Simulation summary

amorphous In-Ga-Zn-O (In:Ga:Zn = 5:1:6), O atom (bonded to 2 In and 1 Ga; 1.63 Å from the defect) at an O vacancy holding two H (charge +2; as one H on metal and a hydroxyl; the missing O was bonded to 3 In; nearest metals In at 2.0 Å, In at 2.3 Å, In at 2.6 Å, In at 2.9 Å and In at 3.3 Å); DFT (r2SCAN) (remark: not checked against measurements; a learned potential made the glass; without the cell's charged background, about 0.2 eV higher per unit of positive charge; with the core hole its sign may differ); O 1s binding energy shift in the initial-state approximation, relative to the O mean in the pristine film 0.55 eV; change in the atom's initial-state O 1s binding energy on introducing the defect 0.81 eV
amorphous In-Ga-Zn oxide (In:Ga:Zn = 4:1:1), O atom (bonded to 1 In, 1 Ga and 1 Zn; 2.99 Å from the defect) at interstitial H (charge -1; as a hydroxyl; nearest metals In at 2.4 Å, Zn at 2.6 Å, In at 2.8 Å, In at 2.8 Å and In at 3.1 Å); DFT (r2SCAN) (remark: not checked against measurements; a learned potential made the glass; metals trap two of the electrons, and in HSE06 such forms are almost never as stable as charge +1; includes a lasting rearrangement of the glass; without the cell's charged background, about 0.2 eV higher per unit of positive charge; with the core hole its sign may differ); O 1s binding energy shift in the initial-state approximation, relative to the O mean in the pristine film -0.46 eV; change in the atom's initial-state O 1s binding energy on introducing the defect -0.49 eV
low-density non-crystalline InGaZnO$_4$ (mass density 4.75 g/cm³), O atom (neighbours Ga at 1.85 Å (which has 4 O), Zn at 1.94 Å (4 O), In at 2.17 Å (5 O), In at 2.31 Å (5 O)), melt-quench model no. 4, without defects; DFT (r2SCAN) (remark: not checked against measurements; a learned potential made the glass); O 1s binding energy shift in the initial-state approximation, relative to the O mean in the pristine film 0.39 eV
amorphous In-Ga mixed oxide with a molar In-to-Ga ratio of 2:1, O atom (bonded to 2 In and 1 Ga; 3.39 Å from the defect) at an O vacancy holding one H (charge +1; as H on metal; the missing O was bonded to 1 In and 2 Ga; nearest metals Ga at 2.1 Å, Ga at 2.5 Å, In at 3.1 Å, Ga at 3.2 Å and Ga at 3.6 Å); DFT (r2SCAN) (remark: not checked against measurements; a learned potential made the glass; without the cell's charged background, about 0.2 eV higher per unit of positive charge; with the core hole its sign may differ); O 1s binding energy shift in the initial-state approximation, relative to the O mean in the pristine film -0.20 eV; change in the atom's initial-state O 1s binding energy on introducing the defect -0.01 eV
amorphous Ga-Zn mixed oxide with a molar Ga-to-Zn ratio of 5:1, O atom (bonded to 2 Ga and 2 Zn; to 2 Ga and 1 Zn without the defect; 3.42 Å from the defect) at an O vacancy holding two H (charge +2; as one H on metal and a hydroxyl; the missing O was bonded to 2 Ga and 2 Zn; nearest metals Ga at 1.8 Å, Zn at 2.2 Å, Ga at 2.3 Å, Zn at 2.5 Å and Ga at 3.2 Å); DFT (r2SCAN) (remark: not checked against measurements; a learned potential made the glass; without the cell's charged background, about 0.2 eV higher per unit of positive charge; with the core hole its sign may differ); O 1s binding energy shift in the initial-state approximation, relative to the O mean in the pristine film -0.32 eV; change in the atom's initial-state O 1s binding energy on introducing the defect 0.02 eV
amorphous In-Ga-Zn-O (In:Ga:Zn = 1:3:2), O atom (bonded to 1 In and 2 Ga; 3.16 Å from the defect) at interstitial H (charge +1; as a hydroxyl; nearest metals Ga at 2.3 Å, Zn at 2.4 Å, Zn at 2.7 Å, Zn at 2.7 Å and Ga at 3.2 Å); DFT (r2SCAN) (remark: not checked against measurements; a learned potential made the glass; without the cell's charged background, about 0.2 eV higher per unit of positive charge; with the core hole its sign may differ); O 1s binding energy shift in the initial-state approximation, relative to the O mean in the pristine film 0.29 eV; change in the atom's initial-state O 1s binding energy on introducing the defect 0.12 eV
amorphous In-Ga-Zn oxide (In:Ga:Zn = 3:1:1), O atom (neighbours Zn at 1.95 Å (which has 4 O), In at 2.11 Å (5 O), In at 2.15 Å (6 O), In at 2.20 Å (6 O); 2.27 Å from the defect) at an O vacancy holding one H (charge +1; as H on metal; the missing O was bonded to 1 In and 3 Zn; nearest metals Zn at 2.0 Å, Zn at 2.1 Å, Zn at 2.4 Å, In at 2.5 Å and In at 3.0 Å); DFT (r2SCAN) (remark: not checked against measurements; a learned potential made the glass; without the cell's charged background, about 0.2 eV higher per unit of positive charge; with the core hole its sign may differ); O 1s binding energy shift in the initial-state approximation, relative to the O mean in the pristine film 0.48 eV; change in the atom's initial-state O 1s binding energy on introducing the defect 0.89 eV
amorphous In-Ga-Zn-O (In:Ga:Zn = 1:1:4), O atom (bonded to 1 In and 3 Zn; 3.95 Å from the defect) at an O vacancy (charge +2; the missing O was bonded to 1 In and 3 Zn; nearest metals Zn at 2.0 Å, Zn at 2.3 Å, In at 2.4 Å, Zn at 2.6 Å and Zn at 3.3 Å); DFT (r2SCAN) (remark: not checked against measurements; a learned potential made the glass; without the cell's charged background, about 0.2 eV higher per unit of positive charge; with the core hole its sign may differ); O 1s binding energy shift in the initial-state approximation, relative to the O mean in the pristine film -0.18 eV; change in the atom's initial-state O 1s binding energy on introducing the defect 0.02 eV
amorphous In-Ga-Zn oxide (In:Ga:Zn = 3:1:2), O atom (bonded to 1 In, 1 Ga and 2 Zn; 2.61 Å from the defect) at interstitial H (charge -1; as H on metal; nearest metals In at 1.7 Å, Ga at 1.9 Å, Zn at 2.9 Å, Ga at 3.0 Å and Ga at 3.2 Å); DFT (r2SCAN) (remark: not checked against measurements; a learned potential made the glass; usually not the lowest form at this charge; without the cell's charged background, about 0.2 eV higher per unit of positive charge; with the core hole its sign may differ); O 1s binding energy shift in the initial-state approximation, relative to the O mean in the pristine film 0.21 eV; change in the atom's initial-state O 1s binding energy on introducing the defect -0.55 eV
amorphous In-Ga-Zn oxide (In:Ga:Zn = 4:2:3), O atom (bonded to 2 In and 1 Ga; 2.77 Å from the defect) at interstitial H (charge -1; as H on metal; nearest metals Ga at 1.8 Å, In at 1.8 Å, Zn at 2.5 Å, In at 2.8 Å and Ga at 2.8 Å); DFT (r2SCAN) (remark: not checked against measurements; a learned potential made the glass; usually not the lowest form at this charge; without the cell's charged background, about 0.2 eV higher per unit of positive charge; with the core hole its sign may differ); O 1s binding energy shift in the initial-state approximation, relative to the O mean in the pristine film 0.02 eV; change in the atom's initial-state O 1s binding energy on introducing the defect 0.00 eV
amorphous In-Ga-Zn oxide (In:Ga:Zn = 2:1:1), O atom (bonded to 2 In and 2 Zn; to 2 In and 1 Zn without the defect; 3.32 Å from the defect) at interstitial H (charge -1; as a hydroxyl; nearest metals In at 2.5 Å, In at 2.7 Å, Zn at 2.8 Å, Zn at 2.8 Å and In at 2.9 Å); DFT (r2SCAN) (remark: not checked against measurements; a learned potential made the glass; the structure isn't a minimum in HSE06; metals trap two of the electrons, and in HSE06 such forms are almost never as stable as charge +1; includes a lasting rearrangement of the glass; without the cell's charged background, about 0.2 eV higher per unit of positive charge; with the core hole its sign may differ); O 1s binding energy shift in the initial-state approximation, relative to the O mean in the pristine film -0.04 eV; change in the atom's initial-state O 1s binding energy on introducing the defect 0.51 eV
amorphous In-Ga-Zn oxide (In:Ga:Zn = 10:1:1), O atom (bonded to 2 In and 1 Zn; 3.10 Å from the defect) at interstitial H (charge -1; as a hydroxyl; nearest metals Zn at 2.5 Å, In at 2.6 Å, In at 2.6 Å, In at 3.0 Å and In at 3.3 Å); DFT (r2SCAN) (remark: not checked against measurements; a learned potential made the glass; it may ionize in a larger cell; metals trap two of the electrons, and in HSE06 such forms are almost never as stable as charge +1; without the cell's charged background, about 0.2 eV higher per unit of positive charge; with the core hole its sign may differ); O 1s binding energy shift in the initial-state approximation, relative to the O mean in the pristine film -0.05 eV; change in the atom's initial-state O 1s binding energy on introducing the defect 0.42 eV
amorphous In-Ga oxide (In:Ga = 1:1), O atom (bonded to 2 In and 1 Ga; to 2 In and 2 Ga without the defect; 2.55 Å from the defect) at an O vacancy (charge 0; the missing O was bonded to 2 In and 1 Ga; nearest metals Ga at 1.5 Å, In at 1.7 Å, In at 2.7 Å, Ga at 3.1 Å and Ga at 3.2 Å); DFT (r2SCAN) (remark: not checked against measurements; a learned potential made the glass; with the core hole its sign may differ); O 1s binding energy shift in the initial-state approximation, relative to the O mean in the pristine film -0.45 eV; change in the atom's initial-state O 1s binding energy on introducing the defect -0.27 eV
amorphous Ga-Zn oxide (Ga:Zn = 2:1), O atom (bonded to 2 Ga and 1 Zn; 2.43 Å from the defect) at an O vacancy (charge +2; the missing O was bonded to 3 Ga; nearest metals Ga at 2.0 Å, Ga at 2.2 Å, Ga at 2.4 Å, Zn at 3.1 Å and Ga at 3.1 Å); DFT (r2SCAN) (remark: not checked against measurements; a learned potential made the glass; without the cell's charged background, about 0.2 eV higher per unit of positive charge; with the core hole its sign may differ); O 1s binding energy shift in the initial-state approximation, relative to the O mean in the pristine film 0.59 eV; change in the atom's initial-state O 1s binding energy on introducing the defect 0.51 eV
amorphous In-Ga oxide (In:Ga = 1:5), O atom (bonded to 3 In; 3.94 Å from the defect) at interstitial H (charge +1; as a hydroxyl; nearest metals Ga at 2.5 Å, Ga at 2.5 Å, Ga at 2.7 Å, Ga at 2.8 Å and Ga at 3.1 Å); DFT (r2SCAN) (remark: not checked against measurements; a learned potential made the glass; without the cell's charged background, about 0.2 eV higher per unit of positive charge; with the core hole its sign may differ); O 1s binding energy shift in the initial-state approximation, relative to the O mean in the pristine film 0.10 eV; change in the atom's initial-state O 1s binding energy on introducing the defect 0.07 eV
amorphous In-Ga mixed oxide with a molar In-to-Ga ratio of 3:1, O vacancy holding two H (charge +2); DFT (r2SCAN) (remark: not checked against measurements; a learned potential made the glass; without the cell's charged background, about 0.2 eV higher per unit of positive charge; with the core hole its sign may differ; some sites include a lasting rearrangement of the glass); initial-state O 1s core-electron binding energy shift (ΔCEBE) from the same atoms in the defect-free host, averaged over non-hydroxyl O within 4 Å of the defect, mean of 4 sites sampled 0.16 eV; initial-state chemical shift of the O 1s binding energy (average for O up to 4 Å from the defect, OH groups excluded, relative to their own defect-free values, lower end of the range over 4 sites) 0.08 eV; initial-state O 1s ⟨E$_B$(with defect) − E$_B$(without defect)⟩ over the same non-OH O atoms within 4 Å of the defect (maximum of 4 sites) 0.23 eV